Computed values

crystal, space group, functional, remark, configurational energy (Pn-3m ordering taken as zero) [meV atom⁻¹]
Au2Ga3Zn, P4_2/mcm, GGA-PBEsol, doubtful, 4.676
Au2PbSn3, P4_2/mcm, r²SCAN, -, -9.738